formula, symmetry, system, theory, remark, result, experiment
Co5Ni2, -, "film, in (001) orientation,, about 11 Å thick ({210} on the underlying cubic axes)", PBEsol, -, net moment 1.4 μB/atom, -
tetragonal Hf5ScMn2Ru4, "I4/mmm, No. 139", -, PBEsol, -, density 12.61 g/cm³; mean distance to the nearest neighbour 2.737 Å; lattice constant a 4.481 Å; lattice constant c 19.04 Å; mean distance from Sc to its 14 nearest neighbours 2.939 Å; mean distance from Hf to its 14 nearest neighbours 2.925 Å, -
KTaN2, I-42d, "(110) surface, 4.1 Å film", r²SCAN+rVV10, -, surface energy 1.9 J/m2, -
tetragonal AgSn, "I4/m, No. 87", "(100)-oriented surface, 15.9 Å film", r²SCAN+D3(BJ)-ATM, -, density of states within about 0.2 eV of the Fermi level 0.409 states/eV per atom, -
LaAgOSe, P4/nmm, "neutral Ag vacancy, 32-atom cell, from the pure elements", r²SCAN, -, defect formation energy 0.7 eV, -
tetragonal ZrNi4P2, "P4_2/mnm, No. 136", -, r²SCAN+rVV10, -, density of states within about 0.4 eV of the Fermi level 0.678 states/eV per atom, -
cubic Cu2P, "Fm-3m, No. 225", "(111)-oriented surface, 15.6 Å film", LDA, -, work function 5.2 eV, -
Ga2AsSb, I-42d, -, evGW0@r²SCAN, -, theoretical smallest direct gap 1.270 eV, "GaAs0.5Sb0.5 (alloy, F-43m): band gap = 0.81 eV"
rhombohedral Rb3K2LiBi2, "R-3m, No. 166", -, r²SCAN, -, elastic constant C44 2.29 GPa; Poisson's ratio (Hill average) 0.299, -
Hf4NO, P-1, "neutral B interstitial, 36-atom cell", LDA, -, density of states within about 0.4 eV of the Fermi level 0.462 states/eV per atom, -
hexagonal Pt2SnBi, "P-6m2, No. 187", "Bi_Pt^{×} center, 32-atom cell", r²SCAN+D3(BJ), -, density of states within about 0.4 eV of the Fermi level 0.401 states/eV per atom, -
K2Na3AuO4, C2/m, "neutral Na vacancy (site 1 of 2), 30-atom cell", r²SCAN+D3(BJ)-ATM, -, net spin moment of the cell 1 μB; largest spin moment on one atom 0.146 μB, -
NiAu2, I4/mmm, "(110) surface, 6.0 Å film", LDA, doubtful: it includes the strain energy of another functional's geometry, surface energy 2.1 J/m2, -
tetragonal BeCdSn2As4, "I-42m, No. 121", "Mg_Be center, 1 in 5", PBEsol, -, substitution energy -0.2 eV, -
trigonal Y2RhZn6, "P-3m1, No. 164", "(11-20)-oriented surface, 11.1 Å film", r²SCAN+SOC, -, work function 4.1 eV, -
tetragonal K2NiCl5, "I4mm, No. 107", -, HSE06, -, largest spin moment on one atom 0.962 μB, -
Nb4N3, Fmmm, -, PBEsol, "doubtful: the k-mesh, or the interpolation on it, may be too coarse", lattice constant a 6.151 Å; lattice constant b 6.183 Å, -
monoclinic TaNb2Mo2W6, "Cm, No. 8", -, PBEsol, -, energy of formation -0.1 eV/atom, -
orthorhombic Ba6PdAg5, "Cmmm, No. 65", "(010)-oriented surface, 16.7 Å film", r²SCAN, -, surface energy 0.5 J/m2, -
monoclinic VSnS4, "P2_1/c, No. 14", "(001)-oriented surface, 9.3 Å film", HSE12, doubtful: this k-mesh is coarse for a metal, work function 4.8 eV, -
hexagonal KZnP, "P6_3/mmc, No. 194", "Te_P center, 1 in 8", PBEsol, -, theoretical widest gap near the Fermi level 0.800 eV; theoretical gap between filled and empty levels 0.000 eV, -
tetragonal Ba2Ag2SeTeF2, "P4mm, No. 99", -, HSE06, -, theoretical band gap 2.2 eV, -
orthorhombic Ba3NiRu2Ir3As6, "F222, No. 22", -, SOGGA, doubtful: it includes the strain energy of another functional's geometry, energy of mixing from BaRuIrAs2 and BaNiIrAs2 in the I-4m2 structure -2.261 meV/atom, -
monoclinic Zn4SnSiGe2P8, "Cm, No. 8", -, PET-OMAD-S (machine-learned potential), -, shear modulus (Hill average) 36.67 GPa; Young's modulus (Hill average) 94.46 GPa; highest zone-centre vibration of the computed cell 479.1 cm⁻¹; energy of mixing from Zn2SiGeP4 and Zn2SnGeP4 in the Pm structure 1.864 meV/atom; Poisson's ratio (Hill average) 0.288; longitudinal speed of sound in a polycrystal 5.465 km/s, -